Computed values

At the r2SCAN on r2SCAN+rVV10 geometries level, a surface Mo atom (bonded to O and 10 Mo, and to O and Mo of the adsorbate; 1.3 Å below the adsorbate-free surface's top heavy atom) beside intact adsorbed MoO2Cl2 on p(2×1)-O/Mo(110) (0.5 ML, threefold hollow) (θ = 0.89 nm⁻²) (remark: partly dissociated, with a bond stretched by over 18%) shows a Bader charge of Mo (ground state) of 0.49 e and a Bader charge of Mo (with the core hole, counting its charge) of 0.02 e.